Simulation summary

1. clean Mo(110) surface, band of the antisymmetric deformation of CH3 bonded to N (2 modes per cell) at the reacting site after the step NMe2* → NMe* + CH3* (earlier: NMe2 is adsorbed alone), simulation cell of 1.1 nm²: DFT (PBEsol) (remark: such values missed their lab check in r2SCAN+rVV10; the product may have lower forms) harmonic wavenumber (intensity-weighted mean) 1397 cm-1
2. trigonal divanadium nitride [P3̄1m, trigonal], vacancy-mediated migration of Ge, substituting for V, as a complex with a vacant V site: RPBE on r2SCAN geometries (remark: not checked against measurements; the host rearranges differently round the pair and the lone vacancy) solute-vacancy binding energy (positive if they attract) 0.99 eV
3. amorphous gallium zinc oxide with an atomic Ga:Zn ratio of 1:1, Ga atom (bonded to 5 O; 3.69 Å from the defect) at interstitial H (charge -1; as H on metal; nearest metals Zn at 1.7 Å, Zn at 1.7 Å, Ga at 3.1 Å, Ga at 3.2 Å and Ga at 3.4 Å): HSE06 on r2SCAN geometries (remark: such values missed their lab check; a learned potential made the glass; usually not the lowest form at this charge) quadrupole coupling C_Q of ⁷¹Ga -20.1 MHz
4. SiH₂I₂* → SiH₂I* + I* over Si-terminated NbSi₂(101̄2) in the presence of 7.8 CH₃ per nm², A = 1.53 nm²: rev-vdW-DF2 (remark: this method missed its lab check on clean surfaces' barriers; the saddle has no imaginary mode on a rigid slab; the surface itself rearranges; the layer rearranges into a higher form than its reference, and a lower one may exist; may include a further rebuilding of the surface; any barrier to entering the layer is left out; an earlier saddle may be higher) energy of the transition state relative to the gas-phase reactant 0.46 eV
5. •Al≡N3 dangling bond with an added O, near the interface of Si₃N₄ on polar-face Al₀.₂₅Ga₀.₇₅N, cation-polar (0001) Al₀.₂₅Ga₀.₇₅N/Si₃N₄ interface #1, site 0.7 Å into Al₀.₂₅Ga₀.₇₅N: HISS (remark: one site in one model; the site was built around H, so may be tight; a lower structure may be missing; the passivant also bonds to other atoms; the defect moves or rebonds away from this site; not checked against measurements) binding energy (positive if bound) relative to a free O atom (charge -1 before and after) 11.20 eV, binding energy (positive if bound) relative to a free O atom (Fermi level at the VBM of Al0.25Ga0.75N) 2.81 eV, binding energy (positive if bound) relative to a free O atom (Fermi level at mid-gap of Al0.25Ga0.75N) 7.42 eV, binding energy (positive if bound) relative to a free O atom (Fermi level at the CBM of Al0.25Ga0.75N) 11.11 eV
6. MgZn3Se4 [P-43m], Nb on Zn's site, an ordered alloy: DD-RSH-CAM (remark: a charge may not be stable) highest stable charge 3 e
7. hexagonal gallium nitride, Nᵢ–Fe_Ga pair, charge -1, spin 3/2, about Cs symmetry, nucleus: N with 1 N at 1.39 Å, 2 Ga at 1.86 to 2.03 Å and 1 Fe at 1.91 Å, part of the defect, 1.91 Å from the atom with the most spin, mean of 2 alike: r2SCAN on HSE06 geometries quadrupole coupling eQVzz/h of ¹⁴N -3.55 MHz, net spin on the atom (in its Voronoi cell) -0.068 electrons
8. the aqueous cleavage of the Si-O bond of Si(OSiH3)(OH)2-OSiH3 (a cluster model of SiO2) by F⁻, 2 further explicit waters, etchant at 1 mol/L, associative path: B3LYP-D4/C-PCM (remark: this method missed its lab check) Gibbs energy rise at 25 °C (between the two points that set ωB97M-V's barrier) 62.8 kJ/mol
9. atomic I adsorbed on Si-terminated CoSi2(111) precovered with 0.7 iPr-dad per nm², 1.49 nm² cell, iPr-dad: 1,4-diisopropyl-1,4-diazabutadiene: r2SCAN+rVV10//rev-vdW-DF2 (remark: the same calculation in rev-vdW-DF2 missed its lab check on clean surfaces; the clean surface's cell may differ in width) change in adsorption energy from the clean surface (positive if weaker) -0.09 eV
10. H-covered diamond (110) surface, neutral Al atom on C's site, surface supercell of 1.07 nm²: r2SCAN+rVV10 (remark: this method missed its lab check; includes a rearrangement of the surface) segregation energy from the fifth atomic layer to the second atomic layer (negative if favourable) -1.51 eV
11. monoclinic zirconia, Ge_Zr–Al_Zr pair, charge -1, atom: Ge with 5 O at 1.83 to 1.95 Å, part of the defect: PBEsol ΔSCF on r2SCAN geometries (remark: such values missed their lab check) core-level Ge 2p binding-energy shift (relative to Ge on Zr's site at charge 0) -0.09 eV
12. α-cristobalite SiO₂(101) with a single-silanol surface concentration of 4.9 × 10¹⁴ cm⁻², reaction O-Hf(OiPr)3* → O-Hf(OH)(OiPr)2* + MeCH=CH2 (alkene elimination; following O-H* + Hf(OiPr)4 → O-Hf(OiPr)3* + iPrOH; the grafted Hf is bonded to one O and one OH of the surface), simulation cell of area 1.63 nm²: r2SCAN+rVV10 (remark: not checked against measurements) reaction energy (to the separated products) 1.13 eV, reaction energy (to the separated products, at the best site found) 0.93 eV, reaction energy (to the adsorbed products, before desorption) 0.59 eV, desorption energy of the gaseous product 0.53 eV
13. bare GaP(110), etch step PF3(g) → F (on 1 Ga) + PF2 (on 1 P) (PF3 breaking its P-F bond), 1.25 nm² cell: r2SCAN+rVV10 (remark: not checked against measurements) adsorption energy before reaction (negative if bound) -0.57 eV, reaction energy (from the separated reactants to the product) -0.38 eV
14. surface reaction CH₃CH(CH₃)OH* → CH₃CH(CH₃)O* + H* over Ir(111) in the presence of 3.1 adsorbed acac groups per nm², 1.61 nm² cell, acac: acetylacetonate: harmonic transition-state theory on RPBE//rev-vdW-DF2 (remark: the layer has a lower arrangement that the search missed; the search may have missed a lower arrangement of the layer; may be too fast, as any rise to the separated fragments isn't counted; the reactant is unbound in this method, so this means little) log10 of the forward rate constant in s⁻¹ (200 °C) 2.0, log10 of the forward rate constant in s⁻¹ (300 °C) 3.8, log10 of the forward rate constant in s⁻¹ (400 °C) 5.1
15. an extra Mg atom in amorphous W2N, relaxed from the largest voids, mean over sites: r2SCAN meta-GGA (remark: not checked against measurements; a learned potential made the glass; the glass settled further at some sites; an estimate, as the glass settled further at some sites) solution energy (against bulk Mg) -0.28 eV
16. a-SiO₂ (low density) containing one interstitial Ni atom, q = 0, mean over supercells: r2SCAN meta-GGA (remark: the glass is a bond-switching model) Bader charge of Ni (at the transition state of migration) 0.12 e, net spin moment (at the transition state of migration) 0.0 μB, distance from Ni to its nearest atom (at the transition state of migration) 1.83 Å, strain energy of the glass (at the transition state of migration) 1.83 eV